Computed values

| compound | space group | case | functional | remark | donor level below the CBM (HSE06) [eV] | HSE06 ionization energy of the deepest defect level, measured from the nearer band edge [eV] |
|---|---|---|---|---|---|---|
| Cd8Te7Se | No. 216 | Bi substituting for Cd | a hydrogen-like model (on r2SCAN+rVV10's band mass) | a hydrogen-like estimate | 0.01 | 0.01 |